Computed values

Formula & Space group & System & Functional & Remark & Result \\
\hline
PdCoSi & #129 & - & hybrid DFT (HSE06) & - & density of states within about 0.2 eV of the Fermi level 0.358 states/eV per atom \\
Al₆Au₂Pd & #71 & (100) surface plane, 6.3 Å slab & r2SCAN+SOC & doubtful & density of states within about 0.2 eV of the Fermi level 0.348 states/eV per atom \\
Pd₂Co & #71 & - & DFT-PBEsol & - & density of states within about 0.2 eV of the Fermi level 0.951 states/eV per atom; mean Fermi velocity 3.253 10⁵ m/s; spin polarisation near the Fermi level -71.30 %; largest spin moment on one atom 2.016 μB \\
Mo₄Nb & #69 & - & hybrid DFT (HSE06) & - & density of states within about 0.2 eV of the Fermi level 0.423 states/eV per atom \\
In₃Ir & #63 & - & r2SCAN+D3(BJ)-ATM & - & density of states within about 0.2 eV of the Fermi level 0.355 states/eV per atom \\
SrCa4Au2 & - & (001) film, about 8 Å thick (on the ordered crystal's own axes) & MS-PBEl & - & density of states within about 0.2 eV of the Fermi level 0.660 states/eV per atom \\
Rh₄Fe & #139 & (001) surface plane, 9.2 Å slab & DFT (r2SCAN) & not the ground state; doubtful & density of states within about 0.2 eV of the Fermi level 1.458 states/eV per atom; spin polarisation near the Fermi level -1.02 %; largest spin moment on one atom 3.244 μB \\
beta-W & - & (311) surface plane, 4.4 Å slab & DFT (r2SCAN) & - & density of states within about 0.2 eV of the Fermi level 0.852 states/eV per atom \\
NbHf₂Sc₃N₆ & #12 & (010) surface plane, 14.1 Å slab & BEEF-vdW & - & density of states within about 0.2 eV of the Fermi level 0.443 states/eV per atom \\
Au₄Ca₃Ge₂ & #12 & - & OFR2 & - & density of states within about 0.2 eV of the Fermi level 0.440 states/eV per atom \\
Pd₂Cr₃ & #139 & (110) surface plane, 7.8 Å slab & hybrid DFT (HSE06) & - & density of states within about 0.2 eV of the Fermi level 0.634 states/eV per atom \\
BiAuSr & #187 & (112̄0) surface plane, 7.2 Å slab & hybrid DFT (HSE06) & - & density of states within about 0.2 eV of the Fermi level 0.188 states/eV per atom \\
HfTi2Ga2 & P4/mbm & (100) surface, 10.8 Å film & rev-vdW-DF2 & - & density of states within about 0.2 eV of the Fermi level 1.238 states/eV per atom \\
Zn₄Pt₅Zr & #123 & (110) surface plane, 8.2 Å slab & DFT (r2SCAN) & - & density of states within about 0.2 eV of the Fermi level 0.447 states/eV per atom \\
Sn₄FeMn & #97 & (100) surface plane, 9.7 Å slab & DFT (r2SCAN) & - & density of states within about 0.2 eV of the Fermi level 0.684 states/eV per atom; spin polarisation near the Fermi level -33.65 %; largest spin moment on one atom 3.611 μB \\
Ni₅Mo & #189 & (101̄0) surface plane, 11.3 Å slab & DFT (r2SCAN) & - & density of states within about 0.2 eV of the Fermi level 1.137 states/eV per atom \\
InAu₂Mg₃ & #123 & (101) surface plane, 9.4 Å slab & DFT (r2SCAN) & doubtful & density of states within about 0.2 eV of the Fermi level 0.315 states/eV per atom \\
BiAu₃Mg₂ & #123 & (110) surface plane, 7.1 Å slab & DFT-PBEsol & doubtful & density of states within about 0.2 eV of the Fermi level 0.389 states/eV per atom \\
Zn₂Pt₃Ti₂ & #166 & - & DFT-PBEsol & - & density of states within about 0.2 eV of the Fermi level 0.580 states/eV per atom; elastic constant C11 268.3 GPa; elastic constant C12 145.4 GPa; elastic constant C13 96.63 GPa; elastic constant C33 264.1 GPa; elastic constant C44 0.63 GPa \\
GaIn₂Mg₃ & - & (010) thin film, film thickness ca. 14 Å, Miller indices {110} in the underlying tetragonal lattice, Ge substitution at the outermost Ga positions & DFT-PBEsol & doubtful & density of states within about 0.2 eV of the Fermi level 0.389 states/eV per atom \\
Al₂Ir₂La & - & (100) thin film, around 8 Å in thickness, indices relative to the ordered structure's axes, outermost Al exchanged for Cd & DFT (r2SCAN) & - & density of states within about 0.2 eV of the Fermi level 0.455 states/eV per atom \\
PdCo₂Sc₃ & #123 & (110) surface plane, 6.7 Å slab & DFT (LDA) & doubtful & density of states within about 0.2 eV of the Fermi level 0.861 states/eV per atom \\
Ni₂Fe₃Mn & #12 & (001) surface plane, 15.6 Å slab & DFT (r2SCAN) & - & density of states within about 0.2 eV of the Fermi level 0.753 states/eV per atom; spin polarisation near the Fermi level -57.25 %; largest spin moment on one atom 3.837 μB \\
ordered W₀.₆Mo₀.₄ & #166 & - & WC & - & density of states within about 0.2 eV of the Fermi level 0.497 states/eV per atom \\